DFT results

1. AlZn2Sr5 (I4/mcm, tetragonal): r2SCAN plasma energy ħω_p 2.33 eV, rms band velocity at the Fermi level 3.81 ×10⁵ m/s, resistivity–mean free path product (ρλ) 35.7 ×10⁻¹⁶ Ω m², minimum plasma frequency 1.42 eV, maximum plasma frequency 2.67 eV, ρ × λ (best axis) 27.6 ×10⁻¹⁶ Ω m²
2. Ga9Pd2Y3 (Immm, orthorhombic): r2SCAN plasma energy ħω_p 2.83 eV, rms band velocity at the Fermi level 5.46 ×10⁵ m/s, resistivity–mean free path product (ρλ) 36.8 ×10⁻¹⁶ Ω m², minimum plasma frequency 2.63 eV, maximum plasma frequency 3.12 eV, ρ × λ (best axis) 30.3 ×10⁻¹⁶ Ω m²
3. Pd2Au2Zn3 (C2/m): r2SCAN plasma energy ħω_p 6.73 eV, rms band velocity at the Fermi level 10.8 ×10⁵ m/s, resistivity–mean free path product (ρλ) 12.3 ×10⁻¹⁶ Ω m², minimum plasma frequency 6.20 eV, maximum plasma frequency 7.67 eV, ρ × λ (best axis) 9.38 ×10⁻¹⁶ Ω m²
4. Zn2Rh (I4_1/amd, tetragonal): r2SCAN plasma energy ħω_p 4.36 eV, rms band velocity at the Fermi level 5.32 ×10⁵ m/s, resistivity–mean free path product (ρλ) 15.0 ×10⁻¹⁶ Ω m², minimum plasma frequency 2.90 eV, maximum plasma frequency 4.93 eV, ρ × λ (best axis) 12.1 ×10⁻¹⁶ Ω m²
5. AlAg15Mg4 (P4/mmm, tetragonal): r2SCAN plasma energy ħω_p 7.79 eV, rms band velocity at the Fermi level 12.0 ×10⁵ m/s, resistivity–mean free path product (ρλ) 10.0 ×10⁻¹⁶ Ω m², minimum plasma frequency 7.72 eV, maximum plasma frequency 7.82 eV, ρ × λ (best axis) 9.80 ×10⁻¹⁶ Ω m²
6. Pd3Ga2S2 (R-3m): r2SCAN plasma energy ħω_p 3.14 eV, rms band velocity at the Fermi level 4.54 ×10⁵ m/s, resistivity–mean free path product (ρλ) 24.1 ×10⁻¹⁶ Ω m², minimum plasma frequency 3.13 eV, maximum plasma frequency 3.18 eV, ρ × λ (best axis) 22.5 ×10⁻¹⁶ Ω m²
7. Ir2TiHfLa (I-4m2, tetragonal): r2SCAN plasma energy ħω_p 3.43 eV, rms band velocity at the Fermi level 3.28 ×10⁵ m/s, resistivity–mean free path product (ρλ) 14.7 ×10⁻¹⁶ Ω m², minimum plasma frequency 2.93 eV, maximum plasma frequency 3.66 eV, ρ × λ (best axis) 13.1 ×10⁻¹⁶ Ω m²
8. PdCa2Si (P2_1/m, monoclinic): r2SCAN plasma energy ħω_p 2.34 eV, rms band velocity at the Fermi level 4.38 ×10⁵ m/s, resistivity–mean free path product (ρλ) 43.4 ×10⁻¹⁶ Ω m², minimum plasma frequency 0.99 eV, maximum plasma frequency 3.70 eV, ρ × λ (best axis) 18.9 ×10⁻¹⁶ Ω m²
9. RhMoTa2 (P4/mmm, tetragonal): r2SCAN plasma energy ħω_p 5.10 eV, rms band velocity at the Fermi level 5.04 ×10⁵ m/s, resistivity–mean free path product (ρλ) 10.1 ×10⁻¹⁶ Ω m², minimum plasma frequency 4.92 eV, maximum plasma frequency 5.19 eV, ρ × λ (best axis) 9.57 ×10⁻¹⁶ Ω m²
10. PtBaGe3 (I4mm, tetragonal): r2SCAN plasma energy ħω_p 4.63 eV, rms band velocity at the Fermi level 7.80 ×10⁵ m/s, resistivity–mean free path product (ρλ) 18.7 ×10⁻¹⁶ Ω m², minimum plasma frequency 4.01 eV, maximum plasma frequency 4.91 eV, ρ × λ (best axis) 17.4 ×10⁻¹⁶ Ω m²
11. Ga2Au3Ag (C2/c, monoclinic): r2SCAN plasma energy ħω_p 5.80 eV, rms band velocity at the Fermi level 9.30 ×10⁵ m/s, resistivity–mean free path product (ρλ) 14.3 ×10⁻¹⁶ Ω m², minimum plasma frequency 4.81 eV, maximum plasma frequency 6.83 eV, ρ × λ (best axis) 10.7 ×10⁻¹⁶ Ω m²
12. Ni3Cu2Ga8 (Cmmm): r2SCAN plasma energy ħω_p 6.16 eV, rms band velocity at the Fermi level 7.71 ×10⁵ m/s, resistivity–mean free path product (ρλ) 10.6 ×10⁻¹⁶ Ω m², minimum plasma frequency 5.64 eV, maximum plasma frequency 6.59 eV, ρ × λ (best axis) 9.62 ×10⁻¹⁶ Ω m²
13. Ni4Y3 (Cmcm, orthorhombic): r2SCAN plasma energy ħω_p 2.48 eV, rms band velocity at the Fermi level 2.49 ×10⁵ m/s, resistivity–mean free path product (ρλ) 21.5 ×10⁻¹⁶ Ω m², minimum plasma frequency 1.49 eV, maximum plasma frequency 3.33 eV, ρ × λ (best axis) 12.4 ×10⁻¹⁶ Ω m²
14. In2SrAs (Amm2, orthorhombic): r2SCAN+rVV10 plasma energy ħω_p 4.36 eV, rms band velocity at the Fermi level 8.04 ×10⁵ m/s, resistivity–mean free path product (ρλ) 21.6 ×10⁻¹⁶ Ω m², minimum plasma frequency 3.29 eV, maximum plasma frequency 5.22 eV, ρ × λ (best axis) 16.1 ×10⁻¹⁶ Ω m²
15. Pd20Te7 (R-3): r2SCAN plasma energy ħω_p 2.27 eV, rms band velocity at the Fermi level 2.67 ×10⁵ m/s, resistivity–mean free path product (ρλ) 27.7 ×10⁻¹⁶ Ω m², minimum plasma frequency 2.12 eV, maximum plasma frequency 2.54 eV, ρ × λ (best axis) 22.0 ×10⁻¹⁶ Ω m²
16. Al3W4Y2C3 i-MAX phase: r2SCAN plasma energy ħω_p 2.15 eV, rms band velocity at the Fermi level 2.29 ×10⁵ m/s, resistivity–mean free path product (ρλ) 26.2 ×10⁻¹⁶ Ω m², minimum plasma frequency 1.95 eV, maximum plasma frequency 2.41 eV, ρ × λ (best axis) 21.5 ×10⁻¹⁶ Ω m²
17. Pt5Mg4Sb4 (R3m, rhombohedral): r2SCAN plasma energy ħω_p 4.00 eV, rms band velocity at the Fermi level 5.70 ×10⁵ m/s, resistivity–mean free path product (ρλ) 18.4 ×10⁻¹⁶ Ω m², minimum plasma frequency 2.98 eV, maximum plasma frequency 4.42 eV, ρ × λ (best axis) 15.2 ×10⁻¹⁶ Ω m²
18. B20 SnRh: r2SCAN plasma energy ħω_p 1.88 eV, rms band velocity at the Fermi level 3.20 ×10⁵ m/s, resistivity–mean free path product (ρλ) 46.8 ×10⁻¹⁶ Ω m²
19. Ti6Nb5Pd (Immm): r2SCAN plasma energy ħω_p 3.72 eV, rms band velocity at the Fermi level 2.54 ×10⁵ m/s, resistivity–mean free path product (ρλ) 9.88 ×10⁻¹⁶ Ω m², minimum plasma frequency 3.15 eV, maximum plasma frequency 4.43 eV, ρ × λ (best axis) 7.06 ×10⁻¹⁶ Ω m²
20. ZrHf2Sc3 (P2_1/m, monoclinic): r2SCAN plasma energy ħω_p 2.73 eV, rms band velocity at the Fermi level 2.17 ×10⁵ m/s, resistivity–mean free path product (ρλ) 16.1 ×10⁻¹⁶ Ω m², minimum plasma frequency 2.55 eV, maximum plasma frequency 2.96 eV, ρ × λ (best axis) 12.8 ×10⁻¹⁶ Ω m²
21. Al2CaSr (Amm2, orthorhombic): r2SCAN plasma energy ħω_p 3.32 eV, rms band velocity at the Fermi level 4.55 ×10⁵ m/s, resistivity–mean free path product (ρλ) 21.4 ×10⁻¹⁶ Ω m², minimum plasma frequency 2.64 eV, maximum plasma frequency 3.63 eV, ρ × λ (best axis) 17.7 ×10⁻¹⁶ Ω m²
22. Pu2C3-type lanthanum sesquicarbide: r2SCAN plasma energy ħω_p 1.29 eV, rms band velocity at the Fermi level 1.51 ×10⁵ m/s, resistivity–mean free path product (ρλ) 48.5 ×10⁻¹⁶ Ω m²
23. Ni6TiSc5 (Immm, orthorhombic): r2SCAN plasma energy ħω_p 4.97 eV, rms band velocity at the Fermi level 4.47 ×10⁵ m/s, resistivity–mean free path product (ρλ) 9.37 ×10⁻¹⁶ Ω m², minimum plasma frequency 4.41 eV, maximum plasma frequency 5.35 eV, ρ × λ (best axis) 8.15 ×10⁻¹⁶ Ω m²
24. LaSrGe2 (Pmc2_1, orthorhombic): r2SCAN plasma energy ħω_p 2.46 eV, rms band velocity at the Fermi level 3.54 ×10⁵ m/s, resistivity–mean free path product (ρλ) 31.8 ×10⁻¹⁶ Ω m², minimum plasma frequency 1.71 eV, maximum plasma frequency 3.50 eV, ρ × λ (best axis) 17.5 ×10⁻¹⁶ Ω m²
25. AlPtSm (Pnma, orthorhombic): r2SCAN plasma energy ħω_p 3.30 eV, rms band velocity at the Fermi level 3.84 ×10⁵ m/s, resistivity–mean free path product (ρλ) 19.9 ×10⁻¹⁶ Ω m², minimum plasma frequency 2.66 eV, maximum plasma frequency 3.64 eV, ρ × λ (best axis) 17.8 ×10⁻¹⁶ Ω m²
26. AlCu2YGe (I4mm, tetragonal): r2SCAN plasma energy ħω_p 5.85 eV, rms band velocity at the Fermi level 8.54 ×10⁵ m/s, resistivity–mean free path product (ρλ) 12.7 ×10⁻¹⁶ Ω m², minimum plasma frequency 5.33 eV, maximum plasma frequency 6.77 eV, ρ × λ (best axis) 9.69 ×10⁻¹⁶ Ω m²
27. Zn2Pt2ZrSc (P-3m1, trigonal): r2SCAN plasma energy ħω_p 4.70 eV, rms band velocity at the Fermi level 5.29 ×10⁵ m/s, resistivity–mean free path product (ρλ) 12.6 ×10⁻¹⁶ Ω m², minimum plasma frequency 4.62 eV, maximum plasma frequency 4.85 eV, ρ × λ (best axis) 12.1 ×10⁻¹⁶ Ω m²
28. InAu4Ca3 (R-3m, rhombohedral): r2SCAN plasma energy ħω_p 4.54 eV, rms band velocity at the Fermi level 6.69 ×10⁵ m/s, resistivity–mean free path product (ρλ) 17.2 ×10⁻¹⁶ Ω m², minimum plasma frequency 4.22 eV, maximum plasma frequency 4.68 eV, ρ × λ (best axis) 15.8 ×10⁻¹⁶ Ω m²
29. AgSc5 (P4/mmm, tetragonal): r2SCAN plasma energy ħω_p 2.91 eV, rms band velocity at the Fermi level 3.00 ×10⁵ m/s, resistivity–mean free path product (ρλ) 18.6 ×10⁻¹⁶ Ω m², minimum plasma frequency 1.73 eV, maximum plasma frequency 3.35 eV, ρ × λ (best axis) 14.5 ×10⁻¹⁶ Ω m²
30. In3Au2RhMg3 (P-62m, hexagonal): r2SCAN plasma energy ħω_p 5.12 eV, rms band velocity at the Fermi level 8.57 ×10⁵ m/s, resistivity–mean free path product (ρλ) 17.5 ×10⁻¹⁶ Ω m², minimum plasma frequency 4.30 eV, maximum plasma frequency 5.49 eV, ρ × λ (best axis) 16.3 ×10⁻¹⁶ Ω m²
31. NbZrN2 (Pbcm, orthorhombic): r2SCAN plasma energy ħω_p 3.77 eV, rms band velocity at the Fermi level 4.39 ×10⁵ m/s, resistivity–mean free path product (ρλ) 16.1 ×10⁻¹⁶ Ω m², minimum plasma frequency 1.88 eV, maximum plasma frequency 5.31 eV, ρ × λ (best axis) 8.55 ×10⁻¹⁶ Ω m²
32. Co3Zr3Ge3H2 (P-62m, hexagonal): r2SCAN plasma energy ħω_p 1.19 eV, rms band velocity at the Fermi level 1.23 ×10⁵ m/s, resistivity–mean free path product (ρλ) 46.1 ×10⁻¹⁶ Ω m², minimum plasma frequency 1.04 eV, maximum plasma frequency 1.44 eV, ρ × λ (best axis) 36.5 ×10⁻¹⁶ Ω m²